Simulation summary

orthorhombic AgTaO3 by DFT-r2SCAN (remark: has imaginary modes) -> min. phonon freq. (imag. as negative) -37 cm-1, ω_max 930 cm-1
RbIn5S8 (C2/m) by DFT-r2SCAN (remark: has imaginary modes) -> min. phonon freq. (imag. as negative) -20 cm-1, ω_max 359 cm-1, ωLO,max at Γ 359 cm-1
CsAlBr4 (Pnma) by r2SCAN+rVV10 (remark: has imaginary modes) -> min. phonon freq. (imag. as negative) -10 cm-1, ω_max 438 cm-1, ωLO,max at Γ 438 cm-1
SrZnTeO5 (C2/c) by DFT-r2SCAN (remark: has imaginary modes) -> min. phonon freq. (imag. as negative) -22 cm-1, ω_max 794 cm-1
AgScSnS3 (Cmcm) by DFT-r2SCAN (remark: has imaginary modes) -> min. phonon freq. (imag. as negative) -31 cm-1, ω_max 354 cm-1, ωLO,max at Γ 354 cm-1
Ba4YIr3O12 (C2/m) by DFT-r2SCAN (remark: has imaginary modes) -> min. phonon freq. (imag. as negative) -87 cm-1
Ag2Mg(CO3)2 (C2/m) by DFT-r2SCAN (remark: has imaginary modes) -> min. phonon freq. (imag. as negative) -164 cm-1, ω_max 1594 cm-1, ωLO,max at Γ 1592 cm-1
Ti3TaO8 (P2) by r2SCAN+U (remark: has imaginary modes) -> min. phonon freq. (imag. as negative) -461 cm-1, ω_max 832 cm-1, ωLO,max at Γ 832 cm-1
BiNbO4 (I41/a) by DFT-r2SCAN (remark: has imaginary modes) -> min. phonon freq. (imag. as negative) -25 cm-1, ω_max 803 cm-1, ωLO,max at Γ 801 cm-1
Ca2GeTe3 (Immm) by r2SCAN+rVV10 (remark: has imaginary modes) -> min. phonon freq. (imag. as negative) -110 cm-1, ω_max 216 cm-1, ωLO,max at Γ 215 cm-1
BiSc(PO4)2 (P-3m1) by DFT-r2SCAN (remark: has imaginary modes) -> min. phonon freq. (imag. as negative) -108 cm-1, ω_max 1166 cm-1, ωLO,max at Γ 1145 cm-1
LiVSi2O6 (C2/c) by r2SCAN+U (remark: has imaginary modes) -> min. phonon freq. (imag. as negative) -41 cm-1, ω_max 1170 cm-1, ωLO,max at Γ 1170 cm-1
FeIn2SbO7 (Imma) by r2SCAN+U (remark: has imaginary modes) -> min. phonon freq. (imag. as negative) -112 cm-1, ω_max 876 cm-1
Hf5Al3N (P63/mcm) by DFT-r2SCAN (remark: has imaginary modes) -> min. phonon freq. (imag. as negative) -26 cm-1, ω_max 579 cm-1
Ruddlesden-Popper Sr2CoO4 by r2SCAN+U (remark: has imaginary modes) -> min. phonon freq. (imag. as negative) -266 cm-1
NiPd3O6 (Cmmm) by r2SCAN+U (remark: has imaginary modes) -> min. phonon freq. (imag. as negative) -87 cm-1
FeZr2F11 (Ibam) by r2SCAN+U (remark: has imaginary modes) -> min. phonon freq. (imag. as negative) -131 cm-1, ω_max 690 cm-1
CuC8H16S4Br (I4) by r2SCAN+rVV10 (remark: has imaginary modes) -> min. phonon freq. (imag. as negative) -62 cm-1, ω_max 3100 cm-1
Sr2ScCrAsO3 (P4/nmm) by DFT-r2SCAN (remark: has imaginary modes) -> min. phonon freq. (imag. as negative) -54 cm-1, ω_max 726 cm-1
BaGaNbO5 (C2/c) by DFT-r2SCAN (remark: has imaginary modes) -> min. phonon freq. (imag. as negative) -35 cm-1, ω_max 870 cm-1
CsPHSe3 (C2/m) by r2SCAN+rVV10 (remark: has imaginary modes) -> min. phonon freq. (imag. as negative) -468 cm-1, ω_max 1066 cm-1, ωLO,max at Γ 1066 cm-1
CaSbTe2F (P4/nmm) by r2SCAN+rVV10 (remark: has imaginary modes) -> min. phonon freq. (imag. as negative) -64 cm-1
BaRu2O6 (Pbam) by DFT-r2SCAN (remark: has imaginary modes) -> min. phonon freq. (imag. as negative) -42 cm-1, ω_max 780 cm-1, ωLO,max at Γ 718 cm-1
K2VF5·H2O (C2/c) by r2SCAN+U (remark: has imaginary modes) -> min. phonon freq. (imag. as negative) -38 cm-1, ω_max 3426 cm-1, ωLO,max at Γ 3426 cm-1
KPO3 (Pnma) by DFT-r2SCAN (remark: has imaginary modes) -> min. phonon freq. (imag. as negative) -52 cm-1, ω_max 1319 cm-1, ωLO,max at Γ 1319 cm-1
SeS2 (P1) by r2SCAN+rVV10 (remark: has imaginary modes) -> min. phonon freq. (imag. as negative) -32 cm-1, ω_max 463 cm-1
Pt3Sb (I4/mmm) by DFT-r2SCAN (remark: has imaginary modes) -> min. phonon freq. (imag. as negative) -50 cm-1, ω_max 190 cm-1
Cr2GeS4 (Fd-3m) by DFT-r2SCAN (remark: has imaginary modes) -> min. phonon freq. (imag. as negative) -57 cm-1, ω_max 312 cm-1
NaMnZr2F11 (C2/m) by r2SCAN+U (remark: has imaginary modes) -> min. phonon freq. (imag. as negative) -57 cm-1, ω_max 663 cm-1, ωLO,max at Γ 663 cm-1
SrGa2O(BO3)2 (R32) by DFT-r2SCAN (remark: has imaginary modes) -> min. phonon freq. (imag. as negative) -61 cm-1, ω_max 1380 cm-1, ωLO,max at Γ 1380 cm-1
Tl2Pb(SeO4)2 (R-3m) by r2SCAN+rVV10 (remark: has imaginary modes) -> min. phonon freq. (imag. as negative) -34 cm-1, ω_max 901 cm-1, ωLO,max at Γ 901 cm-1
Sr7CaTi8O24 (Pm-3m) by DFT-r2SCAN (remark: has imaginary modes) -> min. phonon freq. (imag. as negative) -94 cm-1, ω_max 849 cm-1